First-principles data

compound  space group  theory  remark  result
FePt6Cu2  P42/mnm  r2SCAN meta-GGA  -  μ_0M_s 0.43 T; DOS spin polarization at EF -15 %
Ti5Bi  Cmmm  r2SCAN meta-GGA  metallic, and in good metals electrons carry most of the heat  B/G ratio 2.25; longitudinal sound velocity 4.91 km s⁻¹; shear wave velocity 2.59 km s⁻¹; average acoustic velocity 2.90 km s⁻¹; Debye temperature 326 K; κ_min 0.80 W/(m K)